Crystal; Space group; System; Method; Remark; Result
gas-phase ligand-exchange reaction MoH3Cl2 + AlH3 → MoH4Cl + AlH2Cl; -; -; collision-limit rate theory on ωB97M-V//ωB97X-D3(BJ); "not checked against measurements; no saddle was found, and the real rate may be far lower; the pair may lose H2 instead; one step's saddle wasn't found in DFT; the pair may be trapped as a complex"; "log10 of an upper limit on the rate constant (cm³ molecule⁻¹ s⁻¹) at 100 °C in the high-pressure limit -9.4; log10 of an upper limit on the rate constant (cm³ molecule⁻¹ s⁻¹) at 200 °C in the high-pressure limit -9.3; log10 of an upper limit on the rate constant (cm³ molecule⁻¹ s⁻¹) at 300 °C in the high-pressure limit -9.3; log10 of an upper limit on the rate constant (cm³ molecule⁻¹ s⁻¹) at 400 °C in the high-pressure limit -9.2"
bare Co(0001); -; C atom (bonded to 2 H, C and I) of intact adsorbed EtI, coverage 1.19 per nm²; PBEsol ΔSCF on r²SCAN+rVV10 geometries; "not checked against measurements; at best metastable, as a reacted form is lower"; core-level C 1s binding-energy shift (relative to C bonded to 2 H, C and I in gaseous EtI, after adding the adsorbate-free surface's work function) -2.38 eV
SiCl2CH2CHCH2* dissociation to SiClCH2CHCH2* + Cl* on the CoSi2(110) surface exposing both Co and Si; -; -; r²SCAN+rVV10//rev-vdW-DF2; the same calculation in rev-vdW-DF2 missed its lab check; barrier height from the adsorbed reactant to the transition state 0.13 eV
W; Im-3m; O interstitial at a ⟨100⟩ edge dislocation, b = ⟨100⟩, line direction ⟨011⟩, slip plane (011), defect spacing of 8.9 Å along the line; RPBE on PBEsol geometries; the same calculation in r2SCAN missed its lab check; E_b to the dislocation, positive if attractive 3.96 eV